At the HSE06 on r2SCAN geometries level, a Zn atom (bonded to 5 O; to 4 O without the defect; 2.45 Å from the defect) at interstitial H (charge -1; as a hydroxyl; nearest metals Zn at 2.3 Å, Zn at 2.4 Å, Ga at 2.6 Å, Ga at 2.6 Å and Ga at 2.9 Å) in amorphous Ga-Zn oxide (Ga:Zn = 1:2) (remark: such values missed their lab check; a learned potential made the glass; metals trap two of the electrons, and in HSE06 such forms are almost never as stable as charge +1) shows a ⁶⁷Zn NMR quadrupolar coupling parameter C_Q of 14.6 MHz.
According to HSE06 on r2SCAN geometries, a Zn atom (bonded to 5 O; 3.91 Å from the defect) at interstitial H (charge -1; as H on metal; nearest metals Ga at 1.7 Å, Zn at 1.8 Å, Zn at 2.6 Å, In at 3.0 Å and Ga at 3.1 Å) in a-InGaZnO4 cooled at a rate of 270 × 10¹² K/s (remark: such values missed their lab check; a learned potential made the glass; usually not the lowest form at this charge) has a ⁶⁷Zn NMR quadrupolar coupling parameter C_Q of 26.0 MHz.
According to r2SCAN meta-GGA, a Zn atom (bonded to 4 O; 3.60 Å from the defect) at an O vacancy holding one H (charge +1; as H on metal; the missing O was bonded to 2 Ga and 1 Zn; nearest metals Ga at 2.0 Å, Ga at 2.0 Å, Zn at 2.9 Å, Ga at 3.2 Å and Ga at 3.3 Å) in amorphous In-Ga-Zn-O (In:Ga:Zn = 1:3:2) (remark: such values missed their lab check; a learned potential made the glass) has a ⁶⁷Zn NMR quadrupolar coupling parameter C_Q of -21.8 MHz and an electric field gradient asymmetry parameter of 0.37.
According to r2SCAN with semicore states, a Zn atom (bonded to 5 O at 1.93 to 2.39 Å) in amorphous In-Ga-Zn oxide (In:Ga:Zn = 1:3:6) (defect-free, quenched sample 1) (remark: such values missed their lab check; a learned potential made the glass) has a ⁶⁷Zn NMR quadrupolar coupling parameter C_Q of 22.1 MHz.
According to HSE06 on r2SCAN geometries, a Zn atom (bonded to 4 O; 2.42 Å from the defect) at interstitial H (charge +1; as a hydroxyl; nearest metals Zn at 2.2 Å, Ga at 2.4 Å, Zn at 2.4 Å, In at 2.6 Å and In at 2.8 Å) in amorphous In-Ga-Zn-O (In:Ga:Zn = 2:1:1) (remark: such values missed their lab check; a learned potential made the glass; the sign means little, as η is near 1) has a ⁶⁷Zn NMR quadrupolar coupling parameter C_Q of -14.3 MHz.
According to LAK on r2SCAN geometries, a Zn atom (bonded to 4 O; 2.40 Å from the defect) at an O vacancy (charge 0; the missing O was bonded to 2 In and 2 Zn; nearest metals Zn at 1.7 Å, In at 1.8 Å, In at 2.0 Å, Zn at 2.4 Å and Zn at 3.1 Å) in amorphous In-Ga-Zn-O (In:Ga:Zn = 5:1:6) (remark: such values missed their lab check; a learned potential made the glass) has a ⁶⁷Zn NMR quadrupolar coupling parameter C_Q of 45.0 MHz.
At the LAK on r2SCAN geometries level, a Zn atom (bonded to 4 O and 1 H; to 4 O without the defect; 1.99 Å from the defect) at an O vacancy holding two H (charge 0; as two H on metals; the missing O was bonded to 2 In and 1 Zn; nearest metals In at 2.1 Å, In at 2.1 Å, Zn at 2.2 Å, In at 3.2 Å and Zn at 3.2 Å) in amorphous In-Ga-Zn oxide (In:Ga:Zn = 5:1:3) (remark: such values missed their lab check; a learned potential made the glass) shows a ⁶⁷Zn NMR quadrupolar coupling parameter C_Q of 17.4 MHz.
At the HSE06 on r2SCAN geometries level, a Zn atom (bonded to 4 O; 2.56 Å from the defect) at interstitial H (charge -1; as H on metal; nearest metals Zn at 1.8 Å, In at 1.8 Å, Ga at 2.3 Å, Zn at 2.6 Å and In at 3.5 Å) in amorphous In-Ga-Zn oxide (In:Ga:Zn = 3:1:2) (remark: such values missed their lab check; a learned potential made the glass; usually not the lowest form at this charge) shows a ⁶⁷Zn NMR quadrupolar coupling parameter C_Q of 21.5 MHz.
At the LAK on r2SCAN geometries level, a Zn atom (bonded to 4 O; 3.76 Å from the defect) at an O vacancy holding one H (charge +1; as H on metal; the missing O was bonded to 2 In and 1 Zn; nearest metals In at 2.0 Å, Zn at 2.1 Å, In at 2.2 Å, In at 3.1 Å and Zn at 3.7 Å) in amorphous indium-zinc oxide (1:1 In:Zn) (remark: such values missed their lab check; a learned potential made the glass; the sign means little, as η is near 1) shows a ⁶⁷Zn NMR quadrupolar coupling parameter C_Q of 9.0 MHz.
At the r2SCAN meta-GGA level, a Zn atom (bonded to 4 O; 3.28 Å from the defect) at interstitial H (charge +1; as a hydroxyl; nearest metals Zn at 2.4 Å, Ga at 2.5 Å, Zn at 2.7 Å, Zn at 2.7 Å and Zn at 2.7 Å) in amorphous In-Ga-Zn-O (In:Ga:Zn = 1:1:4) (remark: such values missed their lab check; a learned potential made the glass; includes a lasting rearrangement of the glass) shows a ⁶⁷Zn NMR quadrupolar coupling parameter C_Q of -18.4 MHz and an electric field gradient asymmetry parameter of 0.85.
At the LAK on r2SCAN geometries level, a Zn atom (bonded to 5 O; 3.68 Å from the defect) at interstitial H (charge -1; as a hydroxyl; nearest metals In at 2.4 Å, Zn at 2.5 Å, Zn at 2.6 Å, Zn at 2.8 Å and Zn at 2.9 Å) in amorphous indium-zinc oxide (1:3 In:Zn) (remark: such values missed their lab check; a learned potential made the glass; it may ionize in a larger cell; metals trap two of the electrons, and in HSE06 such forms are almost never as stable as charge +1; includes a lasting rearrangement of the glass) shows a ⁶⁷Zn NMR quadrupolar coupling parameter C_Q of -14.0 MHz.
At the HSE06 on r2SCAN geometries level, a Zn atom (bonded to 4 O at 1.94 to 2.12 Å) in amorphous In-Ga-Zn-O (In:Ga:Zn = 4:2:3) (defect-free, melt-quenched sample 2) (remark: such values missed their lab check; a learned potential made the glass) shows a ⁶⁷Zn NMR quadrupolar coupling parameter C_Q of 30.2 MHz.
At the r2SCAN meta-GGA level, a Zn atom (bonded to 4 O; 3.88 Å from the defect) at an O vacancy (charge +2; the missing O was bonded to 1 Ga and 3 Zn; nearest metals Zn at 2.3 Å, Zn at 2.4 Å, Ga at 2.7 Å, Zn at 2.7 Å and Zn at 3.2 Å) in amorphous gallium-zinc oxide (1:5 Ga:Zn) (remark: such values missed their lab check; a learned potential made the glass) shows a ⁶⁷Zn NMR quadrupolar coupling parameter C_Q of -21.6 MHz and an electric field gradient asymmetry parameter of 0.30.
At the LAK on r2SCAN geometries level, a Zn atom (neighbours O at 1.88, 1.92, 1.97 and 2.00 Å; nearest metal Ga at 3.00 Å; 2.52 Å from the defect) at interstitial H (charge +1; as a hydroxyl; nearest metals Ga at 2.5 Å, Ga at 2.5 Å, Zn at 2.5 Å, Zn at 2.5 Å and Ga at 2.6 Å) in amorphous gallium-zinc oxide (5:1 Ga:Zn) (remark: such values missed their lab check; a learned potential made the glass; includes a lasting rearrangement of the glass) shows a ⁶⁷Zn NMR quadrupolar coupling parameter C_Q of 18.9 MHz and an electric field gradient asymmetry parameter of 0.17.
According to r2SCAN meta-GGA, a Zn atom (bonded to 4 O at 1.90 to 2.09 Å) in amorphous In-Ga-Zn oxide (In:Ga:Zn = 1:1:2) (defect-free, quenched sample 5) (remark: such values missed their lab check; a learned potential made the glass) has a ⁶⁷Zn NMR quadrupolar coupling parameter C_Q of 22.8 MHz and an electric field gradient asymmetry parameter of 0.87.